Computed values

* Pd₅Te₂(1 0 0) (C2/c): r2SCAN WF 4.7 eV
* CaZn₅(213̄1) (P6/mmm): r2SCAN WF 3.9 eV
* CaTi₄Rh₅(0 0 1) (P4/mmm): r2SCAN WF 2.0 eV
* Ta₄MoMn(1 1 0) (P4/mmm), no spin: r2SCAN WF 4.6 eV
* Nb₂VB₆(112̄6) (P6/mmm): r2SCAN+rVV10 WF 4.5 eV
* Y₂Ga(1 0 1) (Pnma): r2SCAN+rVV10 WF 3.3 eV
* ordered Hf₀.₇₅Zr₀.₂₅(112̄1) (P6₃/mmc): r2SCAN WF 3.6 eV
* sudburyite (PdSb), (202̄1) slab: PBEsol WF 4.6 eV
* Hg₅Pb(1 3 0) (Pmmn): r2SCAN+rVV10 WF 4.1 eV
* Pd₃Pb₂Sb(213̄0) (P6₃/mmc): r2SCAN+rVV10 WF 4.5 eV
* ScNi₄P₃(1 0 0) (Pnma): r2SCAN WF 4.3 eV
* La₂Ni₂Ag(0 6 1) (Cmmm), no spin: r2SCAN WF 2.8 eV
* CaIn₂Sb₂(101̄0) (P6₃/mmc): r2SCAN+rVV10 WF 3.8 eV
* Sc₆Ni₂In(1 0 0) (Immm), no spin: r2SCAN WF 2.9 eV
* ScNiAl₂(1 7 0) (Cmcm), no spin: r2SCAN WF 3.6 eV
* V₃P(2 1 0) (P4₂/n): r2SCAN WF 3.9 eV
* CrB-type ZrAl(1 1 1) (Cmcm): r2SCAN+rVV10 WF 4.2 eV
* tetragonal Mo5Si3 (I4/mcm), (101) surface: r2SCAN WF 4.4 eV
* MgHf₄N₅(1 0 0) (I4/m): r2SCAN WF 2.4 eV
* Sn5SbTe4 (I4/mmm), (112) surface: r2SCAN WF 4.3 eV
* Sc₂Co₂Al(0 0 1) (Immm): r2SCAN WF 2.5 eV
* Ca3Cu4Si4 (Immm), (411) surface: r2SCAN WF 3.6 eV
* Th₃Si₂S(1 0 3) (Immm): r2SCAN WF 3.3 eV
* Sc₂WC₂(1 1 1̄) (C2/c): r2SCAN WF 3.6 eV